MoS5SeW2 (space group Cm, monoclinic), -2% uniaxial strain along [010] by GFN1-xTB (tight binding) => mean electron effective mass 0.89 electron masses
copper scandium aluminum oxide (Cu3Sc2AlO6) (space group C2/m, monoclinic) by DFT (PBE) (remark: doubtful) => mean electron effective mass 1.12 electron masses
tetragonal PTO, -1.2% biaxial strain in the (110) plane by DFT (PBE) (remark: doubtful) => mean electron effective mass 0.99 electron masses
GeS8Sb4Sn (space group P1, triclinic) by DFT (PBE) (remark: doubtful) => mean electron effective mass 0.41 electron masses
indium gallium aluminum nitride (In2GaAlN4) (space group P3m1, trigonal), +1% biaxial strain in the (0001) plane by DFT (PBEsol) => mean electron effective mass 0.09 electron masses
Mo4S3Se5 (space group Cm, monoclinic), -1% uniaxial strain along [010] by DFT-LDA (remark: doubtful) => mean electron effective mass 0.62 electron masses
silver tantalum niobium oxide (Ag2TaNbO6) (space group R3, rhombohedral), +3% biaxial strain in the (0001) plane by optB86b-vdW (remark: doubtful) => mean electron effective mass 0.93 electron masses
hafnium titanate (space group C2/m, monoclinic), +3% biaxial strain in the (001) plane by DFT (PBEsol) => mean electron effective mass 2.50 electron masses
gallium aluminum nitride (GaAlN2) (space group Cm, monoclinic) by DFT (PBE) => mean electron effective mass 0.23 electron masses
In4SSe3 (space group P3m1, trigonal) by PBEsol+D3 (remark: doubtful: the gap is so narrow that the bands may be inverted) => mean electron effective mass 0.06 electron masses
C2NbSb, 2D form, -2.4% uniaxial strain in its plane, at right angles to a shortest lattice vector by DFT-LDA => mean electron effective mass 0.25 electron masses
barium lead oxide (BaPbO2) (space group P4/mmm, tetragonal) by WC => mean electron effective mass 0.19 electron masses